Simulation summary

low-density a-InGaZnO4 (ρ = 5.53 g/cm³), O atom (bonded to 4 In at 2.05 to 2.25 Å), undefected host, quenched structure no. 5 by HSE06 on r2SCAN geometries (remark: such values missed their lab check; a learned potential made the glass) → C_Q(¹⁷O) -1.68 MHz